Computed values

Zr diffusion along the coincidence interface of Ir(111) with O-terminated α-quartz SiO2(0001), matched at 13:4 surface cells, rotated by 13.9°, SiO2 strained by -0.4% and -0.4%; PBEsol (remark: the same calculation in r2SCAN missed its lab check; an idealized interface; metastable, as the host can rebuild around the defect; the defect probably lies lower away from the interface); relative stability of the Zr interstitial/interstitialcy (energy above the lowest-energy Zr state there) 0.64 eV